DFT results

trigonal Ta2C (tantalum hemicarbide) in P-3m1, no. 164, vanadium diffusion by exchange with a vacancy, substitutional on the Ta site, paired with a Ta vacancy, chemical potentials limited by the elemental phases or spontaneous vacancy formation, competing compounds neglected / optB86b-vdW on r2SCAN geometries (remark: the same calculation in r2SCAN missed its lab check; diffusion in real samples may be far faster) / Ta-rich activation energy for diffusion via equilibrium vacancies: 8.51 eV / C-rich activation energy for diffusion via equilibrium vacancies: 7.52 eV
ZnO (wurtzite), Mn content 33.3% of cation sites, σ = 0, single SQS configuration, Zn32Mn16O48 / HSE06 (remark: not checked against measurements; an electronic state is unsure) / static dielectric tensor component ε_11 = ε_22 at constant strain (3 ∥ c): 8.45 / static dielectric tensor component ε_33 at fixed strain: 9.40
a 5-atom Ti cluster on Rh(111), lowest form found, unreacted with the surface / RPBE (remark: the same calculation in r2SCAN+rVV10 missed its lab check; a larger cell may hold a lower, longer shape; rests on an intact structure that is metastable against reacting with the surface) / fragmentation energy into adsorbed clusters of 3 and 2 atoms: -0.96 eV
amorphous multicomponent oxide with In, Ga and Zn cations in a mole ratio of 1:1:2, random O atom, in the absence of defects / LAK with a full core hole on r2SCAN geometries (remark: such values missed their lab check; a learned potential made the glass) / average O K-edge NEXAFS onset energy (3 sites each bonded to 1 Ga and 3 Zn, 0.25 Mb cross-section criterion, 1 eV broadening, aligned using the experimental ZnO peak): 532.38 eV / mean O K-edge NEXAFS onset of the 5 sites having 2 In, 1 Ga and 1 Zn as bonded neighbours (threshold of 0.25 Mb, spectra broadened by 1 eV and calibrated to the experimental peak of ZnO): 532.19 eV / average O K-edge NEXAFS onset energy (6 sites each bonded to 2 In and 2 Zn, 0.25 Mb cross-section criterion, 1 eV broadening, aligned using the experimental ZnO peak): 531.62 eV / average O K-edge NEXAFS onset energy (3 sites each bonded to 3 In and 1 Zn, 0.25 Mb cross-section criterion, 1 eV broadening, aligned using the experimental ZnO peak): 531.43 eV / mean O K-edge NEXAFS onset of the 7 sites having 1 In, 1 Ga and 1 Zn as bonded neighbours (threshold of 0.25 Mb, spectra broadened by 1 eV and calibrated to the experimental peak of ZnO): 531.89 eV / mean O K-edge NEXAFS onset of the 6 sites having 1 In, 1 Ga and 2 Zn as bonded neighbours (threshold of 0.25 Mb, spectra broadened by 1 eV and calibrated to the experimental peak of ZnO): 532.17 eV